DFT results

When Li2NiCoO4 (P-1) is calculated with r2SCAN+U, the net magnetic moment is 0.0 μB per atom.

When Li4U3Bi4 (P-3m1) is calculated with DFT (PBE), the net magnetic moment is 0.0 μB per atom.

We ran DFT (PBE) on Ag3BaTa3O10 (Fmm2) and found that its net magnetic moment is 0.0 μB per atom.

We ran DFT (r2SCAN) on CuMgO2 (Pmma) and found that its net magnetic moment is 0.0 μB per atom.

When K5Fe2P4 (C2) is calculated with DFT (r2SCAN), the net magnetic moment is 0.0 μB per atom.

When YMnPO (R-3m) is calculated with DFT (r2SCAN), the net magnetic moment is 0.0 μB per atom.

We ran DFT (PBE) on CaSn2F6 (Pmn21) and found that its net magnetic moment is 0.0 μB per atom.

We ran r2SCAN+U on Li2V5O13 (P1) (remark: the magnetic order is undecided) and found that its net magnetic moment is 0.1 μB per atom.